Computed values

| Crystal | Space group | System | Theory | DOS near EF (about ±0.4 eV) [states/eV per atom] |
|---|---|---|---|---|
| Y2NiAl4Si2 | I4/mmm | - | r2SCAN+rVV10 | 0.306 |
| HfRuRhIn | F-43m | point defect Al_In, 1-in-8 replacement | r2SCAN | 0.168 |